First-principles data

compound; symmetry; method; result
ordered Hf0.5Zr0.5GeO4; No. 21; MACE-MPA-0 (machine-learned potential); "isotropic shear modulus μ (Hill approximation) 58.41 GPa; Hill Young's modulus E_H 156.9 GPa; Poisson's ratio ν_H in the Hill approximation 0.343; polycrystalline longitudinal sound velocity 6.456 km/s; shear sound speed (polycrystalline) 3.153 km/s; Debye temperature from elastic wave velocities 450.9 K"
rock-salt MgSe; Fm-3m; SevenNet-0 (machine-learned potential); volume per atom 20.9 Å3/atom